Calculated properties

Q: What does r2SCAN give for hexagonal C2TcTi (space group P63/mmc, #194)?
A: The formation energy is -0.38 eV per atom.

Task: estimate the LDA result for tetragonal BaMgSn (space group P4/nmm, #129).
Answer: formation energy -0.65 eV per atom

Q: What does r²SCAN+rVV10 give for tetragonal Cs6OS2 (space group I4/m, #87)?
A: The formation energy is -1.24 eV per atom.

Task: estimate the optB86b-vdW result for tetragonal FKSSr (space group P4/mmm, #123).
Answer: formation energy -2.44 eV per atom